DFT results

Task: estimate the DFT-r2SCAN result for a defect pair of an In vacancy and a N substitutional on O (VIn–NO) in cubic In₂O₃ (most stable configuration of each charge state) (remark: not checked against measurements).
Answer: relaxation volume (charge +2, Fermi level at the valence band top) 3.9 Å³, relaxation volume (charge +2, Fermi level at the conduction band bottom) 14.7 Å³, slope of the formation energy with tensile biaxial strain in the (001) plane (charge +2, Fermi level at the valence band top, minimum over orientations) -51 meV/%, slope of the formation energy with tensile biaxial strain in the (001) plane (charge +2, Fermi level at the valence band top, maximum over orientations) -31 meV/%, slope of the formation energy with tensile strain under uniaxial stress along [110] (charge +2, Fermi level at the valence band top, minimum over orientations) -29 meV/% and slope of the formation energy with tensile strain under uniaxial stress along [110] (charge +2, Fermi level at the valence band top, maximum over orientations) 6 meV/%

Task: estimate the DFT-HSE06 result for interstitial La in diamond cubic Si (space group Fd-3m) (in the lowest form on its migration path) (remark: the same calculation in r2SCAN missed its lab check).
Answer: relaxation volume (charge +3, Fermi level at the valence band top) 38.5 Å³ and relaxation volume (charge +3, Fermi level at the conduction band bottom) 29.9 Å³

Q: What does DFT-r2SCAN give for I bound to the Cu vacancy in CuAl₂ intermetallic (space group No. 140) (3 Cu and 10 Al around I, with one Al hop giving V_Al + Al_Cu) (remark: rough, from a coarse k-mesh)?
A: The relaxation volume is 25.3 Å³.

Q: What does DFT-HSE06 give for a defect pair of an O vacancy and a N substitutional on O (VO–NO) in low quartz (SiO₂) (at the lowest point of the migration energy curve) (remark: a rival form or path lies close; not checked against measurements)?
A: The relaxation volume (charge -1, Fermi level at the valence band top) is -2.5 Å³ and the relaxation volume (charge -1, Fermi level at the conduction band bottom) is -19.3 Å³.

Task: estimate the DFT-r2SCAN result for a Mo vacancy (VMo) in Al₈Mo₃ intermetallic (space group No. 12) (Cs site of multiplicity 4, unit-cell angle beta of 101 degrees).
Answer: relaxation volume (99-site supercell) -1.2 Å³

Q: What does DFT-PBEsol give for the Cu interstitial (Cuᵢ) in zircon (ZrSiO₄) (at the lowest point of the migration energy curve) (remark: not checked against measurements)?
A: The relaxation volume (charge +1, Fermi level at the valence band top) is 7.3 Å³ and the relaxation volume (charge +1, Fermi level at the conduction band bottom) is 11.5 Å³.

Q: What does DFT-r2SCAN give for a Ru substitutional on Ga (RuGa) in CuAu-type InGaAs₂ (ordered alloy, lowest-energy configuration for each charge state) (remark: not checked against measurements)?
A: The relaxation volume (charge +1, Fermi level at the valence band top) is -2.8 Å³, the relaxation volume (charge +1, Fermi level at the conduction band bottom) is 12.6 Å³, the slope of the formation energy with tensile biaxial strain in the (001) plane (charge +1, Fermi level at the valence band top) is -16 meV/% and the slope of the formation energy with tensile strain under uniaxial stress along [100] of the tetragonal cell (charge +1, Fermi level at the valence band top) is -8 meV/%.

Task: estimate the DFT-r2SCAN result for the Ru interstitial (Ruᵢ) in ferroelectric orthorhombic HfO₂ (at the lowest point of the migration energy curve) (remark: a rival form or path lies close; not checked against measurements).
Answer: relaxation volume (charge +2, Fermi level at the valence band top) 20.8 Å³ and relaxation volume (charge +2, Fermi level at the conduction band bottom) 24.3 Å³